Simulation summary

crystal  case  method  remark  isotropic hyperfine parameter a(⁶⁹Ga) [MHz]  ⁶⁹Ga anisotropic hyperfine parameter b (A∥ = a + 2b) [MHz]
GaN (gallium nitride)  Cd_Ga-S_N complex, charge +1, spin 1/2, about C1 symmetry, nucleus: Ga with 4 N at 1.94 Å, 1.94 Å from the atom with the most spin  PBEsol on HSE06 geometries  the isotropic part lacks core polarization  -41.6  1.70